| Compound | Symmetry | Case | Theory | Remark | Result | expt. |
|---|---|---|---|---|---|---|
| VIr8Ni2 | C2/m | (100) surface, 6.5 Å film | hybrid DFT (HSE06) | doubtful: it includes the strain energy of another functional's geometry | surface energy 2.74 J/m² | - |
| Ag1 Au1 K2 O4 | Amm2 | (010) surface plane, thickness t = 10.7 Å | HSEsol | - | electron affinity 3.29 eV | - |
| N4 Nb3 V1 | P3m1 | (11-20) surface plane, thickness t = 7.8 Å | DFT (r2SCAN) | - | density of states within about 0.2 eV of the Fermi level 0.386 states/eV per atom | - |
| AuAl | P4/nmm | (110) surface, 10.0 Å film | DFT (PBEsol) | - | surface energy 0.64 J/m² | - |
| Te1 Zr3 | P4/mmm | substitutional P on the Te site, 1 of 8 replaced | v2-sregTM | - | density of states within about 0.4 eV of the Fermi level 0.907 states/eV per atom | - |
| Co1 Cu3 Sn6 | P3m1 | - | MACE-MPA-0 (machine-learned potential) | - | shear modulus (Hill average) 25.25 GPa; Young's modulus (Hill average) 67.60 GPa; highest zone-centre vibration of the computed cell 178.3 cm⁻¹; energy of mixing from Cu2Sn3 and Co2Sn3 in the P63/mmc structure -10.56 meV/atom; Poisson's ratio (Hill average) 0.339; longitudinal speed of sound in a polycrystal 3.653 km/s | - |
| Al7 As2 P5 | R3m | substitutional Ge on the As site (site 1 of 2), 1 of 8 replaced | hybrid DFT (HSE06) | - | calculated gap between filled and empty levels 0.000 eV | - |
| N1 O1 Zr6 | P-31c | neutral O vacancy defect, pure-element reservoirs, 32-atom supercell | hybrid DFT (HSE06) | doubtful: it includes the strain energy of another functional's geometry | formation energy 6.00 eV | - |
| Ga3 Ni1 Sc3 Si2 | P31m | neutral Ga vacancy defect, 27-atom simulation cell | DFT (r2SCAN) | - | density of states within about 0.4 eV of the Fermi level 0.395 states/eV per atom | - |
| ordered Si2.5Sn1.5C | Cm | neutral Sn antisite on the Si site (next to 3 Si and 1 Sn), 30-atom simulation cell | MS-B86bl | - | density of states within about 0.4 eV of the Fermi level 0.192 states/eV per atom | - |
| ordered Sn0.2Ge0.6Si0.2 | Cm | substitutional N on the Ge site (site 1 of 6), 1 of 18 replaced | hybrid DFT (HSE06) | - | calculated widest gap near the Fermi level 0.237 eV | - |
| MoCo3Ni4 | I4/mmm | (100) surface, 8.7 Å film | HISS | - | net magnetic moment 1.32 μB per atom | - |
| Bi1 La3 O1 | R-3m | substitutional Ge on the Bi site, 1 of 7 replaced | optPBE-vdW | - | density of states within about 0.4 eV of the Fermi level 1.087 states/eV per atom | - |
| Fe1 P1 Ta4 | P4/mcc | substitutional Pt on the Fe site, 1 of 4 replaced | MS-PBEl | doubtful: it includes the strain energy of another functional's geometry | substitution energy -0.94 eV | - |
| hexagonal Ga2S3 | P61 | As substituting for S (site 1 of 3), 1 in 18 | DFT (PBEsol) | doubtful | net spin moment of the cell 0.364 μB; largest spin moment on one atom 0.083 μB | - |
| Hf1 O4 Si1 | I41/amd | substitutional C on the O site, 1 of 24 replaced | GW (G₀W₀@r²SCAN) | doubtful | calculated widest gap near the Fermi level 3.352 eV | undoped Hf1 O4 Si1 (amorphous): band gap 6.0 eV |
| Br3 Cs1 Cu1 | I4/mmm | neutral Br vacancy defect (site 2 of 2), pure-element reservoirs, 30-atom supercell | GAM | doubtful: it includes the strain energy of another functional's geometry | formation energy 0.30 eV | - |
| Hf1 Si2 | C2/c | substitutional In on the Si site (next to 4 Hf and 4 Si), 1 of 20 replaced | DFT (r2SCAN) | - | lattice constant a 3.685 Å; lattice constant b 14.67 Å; lattice constant c 3.656 Å; mean distance from the doped site to its 8 nearest neighbours 2.787 Å; change in volume per atom 1.722 % | - |
| Co3 Fe1 Mn1 Ni3 | Pmmm | substitutional Li on the Mn site, 1 of 4 replaced | MACE-MPA-0 (machine-learned potential) | - | substitution energy 0.63 eV | - |
| Al2 Mg2 S2 Se3 | P-3m1 | - | r²SCAN+D3(BJ) | - | formation energy -1.36 eV per atom | - |
| ordered TaPtSe2.5Te1.5 | P3m1 | substitutional P on the Se site (site 5 of 5), 1 of 20 replaced | r²SCAN+D3(BJ)-ATM | - | density of states within about 0.4 eV of the Fermi level 0.381 states/eV per atom | - |
| Ag3 Ca1 In1 | I4mm | (100) surface plane, thickness t = 4.1 Å | hybrid DFT (HSE06) | doubtful: it includes the strain energy of another functional's geometry | surface energy 0.68 J/m² | - |
| Ir1 Te2 Zr6 | P31m | - | DFT-LDA | - | density of states within about 0.4 eV of the Fermi level 0.736 states/eV per atom | - |
| ScMo2Al2In2 | Imm2 | - | DFT (r2SCAN) | - | density 6.752 g/cm³; mean distance to the nearest neighbour 2.733 Å; lattice constant a 5.449 Å; lattice constant b 6.879 Å; lattice constant c 6.829 Å; mean distance from Al to its 9 nearest neighbours 2.821 Å | - |